berndtite (stannic sulfide) (P-3m1, No. 164), -0.5% biaxial strain in the (0001) plane
functional: LDA (VWN)
hole mass (harmonic mean over directions): 0.740 m_e

AlInSb2 (P3m1, No. 156)
functional: PBEsol
hole mass (harmonic mean over directions): 0.085 m_e

Ruddlesden-Popper Ba2SnO4 (I4/mmm)
functional: PBEsol
hole mass (harmonic mean over directions): 1.698 m_e

potassium lanthanum sulfide (KLaS2) (R-3m, No. 166)
functional: rSCAN
hole mass (harmonic mean over directions): 0.830 m_e